First-principles data

Q: What does DD-RSH-CAM give for Nb on Si's site in beta-Si3N4 in P63/m (remark: this charge state isn't settled)?
A: The d_min(Nb–N), q = -2 is 2.00 Å, the off-center displacement of Nb (charge state -2) is 0.42 Å, the d_min(Nb–N), q = -4 is 1.78 Å, the off-center displacement of Nb (charge state -4) is 0.79 Å, the d_min(Nb–N), q = -5 is 1.83 Å and the off-center displacement of Nb (charge state -5) is 0.65 Å.